Rh/Rh(111), single adatom at an A-type step with alternating Rh and Ti edge atoms; transition-state theory on RPBE with PBEsol's prefactor (remark: the same calculation in r2SCAN+rVV10 missed its lab check on barriers; the added element's arrangement is assumed); k_edge per path for hopping along the step foot (T = 25 °C) 0.10 s⁻¹; k_edge per path for hopping along the step foot (T = 100 °C) 54 s⁻¹; k_edge per path for hopping along the step foot (T = 250 °C) 70000 s⁻¹; k_edge per path for hopping along the step foot (T = 400 °C) 3.7e+06 s⁻¹